Calculated properties

With r2SCAN-D4//ωB97X-D3(BJ), we obtain for the gas-phase dissociative ionization TaCl4(Me-amd) + e⁻ → TaCl4⁺ + Me-amd + 2 e⁻ (Me-amd: N,N'-dimethylacetamidinato) (remark: not checked against measurements) a 0 K thermochemical threshold energy of 10.96 eV.

With HSE06 ΔSCF on r2SCAN+rVV10 geometries, we obtain for a surface N atom (bonded to 2 Si, and to Si of the adsorbate; level with the adsorbate-free surface's top heavy atom) beside reacted SiH2Cl2 (split into ClH2Si (on N) and Cl (on Si)) on pristine β-Si3N4(10-10) (areal coverage of 0.76 per square nanometer) (remark: its lab check passed, but had no case like this; other products may be lower) a N 1s core-level binding energy (CLBE, from the surface's pre-adsorption vacuum level, aligned to one measured peak) of 403.22 eV and a N 1s BE shift from the substrate signal of -0.37 eV.

Calculations on V on B's site at the perfect screw dislocation in BN (F-43m) (Burgers vector 1/2⟨110⟩, line along ⟨110⟩, lowest core structure found, one defect per 10.2 Å of line) with DFT-r2SCAN (remark: not checked against measurements) yield a (+1/0) transition level above the bulk valence band maximum for the defect at the dislocation core of 1.83 eV, a (0/-1) transition level above the bulk valence band maximum for the defect at the dislocation core of 3.28 eV, a (-1/-2) transition level above the bulk valence band maximum for the defect at the dislocation core of 3.58 eV, a +2/+1 charge-state transition energy in the bulk crystal, away from the dislocation, referenced to the bulk valence band edge of 0.09 eV, a +1/0 charge-state transition energy in the bulk crystal, away from the dislocation, referenced to the bulk valence band edge of 1.58 eV and a 0/-1 charge-state transition energy in the bulk crystal, away from the dislocation, referenced to the bulk valence band edge of 4.90 eV.

Calculations on an O atom (bonded to 4 In; 3.50 Å from the defect) at interstitial H (charge -1; as H on metal; nearest metals Ga at 1.6 Å, In at 2.0 Å, In at 3.1 Å, In at 3.3 Å and In at 3.4 Å) in amorphous InGaZnO_x (In/Ga/Zn molar ratio 4/1/1) with LAK on r2SCAN geometries (remark: such values missed their lab check; a learned potential made the glass; usually not the lowest form at this charge; includes a lasting rearrangement of the glass; the sign means little, as η is near 1) yield a nuclear quadrupole coupling constant C_Q of ¹⁷O of -2.00 MHz.